DFT results

When a Ga atom (neighbours O at 1.80, 1.84, 1.86 and 1.88 Å; nearest metal Zn at 3.15 Å; 2.41 Å from the defect) at interstitial H (charge +1; as a hydroxyl; nearest metals Ga at 2.4 Å, In at 2.6 Å, Zn at 3.2 Å, Zn at 3.4 Å and Ga at 3.8 Å) in low-density amorphous structure of InGaZnO4 at 5.24 grams per cubic centimetre is calculated with DFT-r2SCAN (remark: such values missed their lab check; a learned potential made the glass; the structure isn't a minimum in HSE06), the nuclear quadrupole coupling constant C_Q of ⁷¹Ga is 15.3 MHz and the quadrupolar asymmetry is 0.62.